crystal	space group	system	expt.	functional	formation energy [eV per atom]
CsNbBr3Cl3	R3m	-	-	HSEsol	-1.45
RbAu	P63/mmc	-	-	GGA-PBE	-0.23
K2Pt	I4/mcm	-	-	r2SCAN+rVV10	0.03
suredaite (PbSnS3)	-	-	-	GGA-PBE	-0.45
Sc4Hf6Ni9	P4/m	nonmagnetic calculation	-	r²SCAN	-0.36
VO	P-3m1	-	VO (Fm-3m): formation enthalpy -100 kcal/mol (298 K)	r2SCAN+U	-2.10
Cs3TaSnP4	Cmm2	-	-	r²SCAN	-0.54
AgSnSbTe3	Imm2	-	-	r2SCAN+rVV10	-0.15
BaYb2Au2Sb2	Immm	nonmagnetic calculation	-	GGA-PBE	-0.87
KLaTiO4	P4/nmm	-	-	r²SCAN	-3.22
Cs2NaTiF6	C2/m	-	-	r2SCAN+U	-3.36
La2BeNiO6	Fm-3m	-	-	r²SCAN	-2.68
Cs2BeCl4	P21/m	-	-	r²SCAN	-2.10
MgTi2SnO6	R-3	-	-	r²SCAN	-2.88
Zr2IBr5	Amm2	-	-	r2SCAN+rVV10	-1.50
NaSr4N2I3	P-6m2	-	-	r²SCAN	-1.31
Li2Mn2O5	P-1	-	-	r2SCAN+U	-2.04
LuPt2Cu	Fm-3m	-	-	GGA-PBE	-0.70
CdI2-type VI2	P-3m1	-	formation enthalpy -262 kJ/mol, or -0.9051 eV/atom (298 K)	r²SCAN	-0.87
CsNaV2O6	C2/c	-	-	r²SCAN	-2.52
BaSrCe2O6	P21/m	-	-	r²SCAN	-3.42
Lu2OSe2	P21/c	-	-	r2SCAN+rVV10	-2.69
VSiP	C2/m	-	-	r²SCAN	-0.38
LuCo3Ge2	P6/mmm	-	-	GGA-PBE	-0.45
PrFeRu3Si4	I4/mmm	-	-	r²SCAN	-0.69
LiAsSe2	Pnma	-	-	r²SCAN	-0.59
CaAu2Al	P63/mmc	-	-	r²SCAN	-0.70
Cs2Mn2CrSe4	Ibam	-	-	r²SCAN	-1.12
LiFe6PdN2	Immm	-	-	r²SCAN	-0.16
KYPb	F-43m	-	-	HSE	-0.07
Ga5As3Te3	Cm	-	-	GGA-PBE	-0.32
AlTaO4	C2/m	-	-	GGA-PBE	-2.92